r2SCAN run on C2FeY2 in C2/m, No. 12, V_C^{×} (next to 2 Fe), 30-site supercell finished: largest shift of a host atom = 0.211 Å